{"formula": "strontium tin selenide (SrSn4Se5)", "sg": "Immm, orthorhombic", "xc": "r²SCAN+rVV10", "remark": "has imaginary modes; without LO-TO splitting", "top optical phonon [cm⁻¹]": 185}
{"formula": "barium germanide (Ba2Ge)", "sg": "Pnma, orthorhombic", "xc": "r2SCAN", "remark": "without LO-TO splitting", "top optical phonon [cm⁻¹]": 134}
{"formula": "Cu3YBa2O6F", "sg": "Pmmm, orthorhombic", "xc": "r2SCAN", "remark": "has imaginary modes; without LO-TO splitting", "top optical phonon [cm⁻¹]": 618}
{"formula": "AlVO4", "sg": "Cmcm", "xc": "r2SCAN", "remark": "without LO-TO splitting", "top optical phonon [cm⁻¹]": 989}
{"formula": "Ti2ON", "sg": "P4/mmm", "xc": "r2SCAN", "remark": "has imaginary modes; without LO-TO splitting", "top optical phonon [cm⁻¹]": 528}
{"formula": "scandium vanadium oxide (ScVO3)", "sg": "R-3, rhombohedral", "xc": "r²SCAN+U", "remark": "without LO-TO splitting", "top optical phonon [cm⁻¹]": 671}
{"formula": "Li13P4N10Cl3", "sg": "Fm-3m, cubic", "xc": "r2SCAN", "remark": "has imaginary modes; without LO-TO splitting", "top optical phonon [cm⁻¹]": 1177}
{"formula": "HfAg2TeO6", "sg": "R3, rhombohedral", "xc": "r2SCAN", "remark": "has imaginary modes; without LO-TO splitting", "top optical phonon [cm⁻¹]": 667}
{"formula": "NaMg2(SO3)2(OH)·H2O", "sg": "P-1", "xc": "r²SCAN+rVV10", "remark": "without LO-TO splitting", "top optical phonon [cm⁻¹]": 3665}
{"formula": "bismuth indate", "sg": "Pna21, orthorhombic", "xc": "r2SCAN", "remark": "without LO-TO splitting", "top optical phonon [cm⁻¹]": 595}
{"formula": "sodium barium iron fluoride (NaBaFe2F9)", "sg": "P21/c, monoclinic", "xc": "r²SCAN+U", "remark": "without LO-TO splitting", "top optical phonon [cm⁻¹]": 593}
{"formula": "SrSiTeO6", "sg": "P312, trigonal", "xc": "r2SCAN", "remark": "without LO-TO splitting", "top optical phonon [cm⁻¹]": 754}